Formula; Symmetry; System; Theory; Electronic DOS in a window of about ±0.4 eV centered on the Fermi energy [states/eV per atom]
RuZr; #63; -; DFT (PBEsol); 0.592
SrAs3; #12; germanium-for-arsenic substitution (6-fold site), 8.33% Ge doping; r²SCAN+SOC; 0.146